LDA run on BaMg₂Ag₂ intermetallic in I4/mmm, No. 139 finished: lowest optical phonon frequency at Γ (imaginary shown as negative) = 88.16 cm-1
r²SCAN+SOC run on yttrium boride (YB) in Cmcm, No. 63 finished: lowest optical phonon frequency at Γ (imaginary shown as negative) = 133.6 cm-1
PBEsol run on PdFe₈ intermetallic in I4/mmm, No. 139 finished: lowest optical phonon frequency at Γ (imaginary shown as negative) = 109.4 cm-1
r2SCAN run on wolframite-type TaGaO₄, +0.5% strain applied along the [100] axis finished: lowest optical phonon frequency at Γ (imaginary shown as negative) = 115.9 cm-1, mean electronic dielectric constant ε∞ = 4.625, orientationally averaged refractive index in the long-wavelength limit = 2.151